Simulation summary

| formula | symmetry | experiment | theory | remark | formation energy [eV/atom] |
|---|---|---|---|---|---|
| ZrCuGe | P63/mmc | - | DFT-PBEsol | - | -0.62 |
| Co2Si | P-62m, hexagonal | Co2Si (Pnma): formation enthalpy = -115.9 kJ/mol (298 K) | revTPSS | doubtful: it includes the strain energy of another functional's geometry | -0.41 |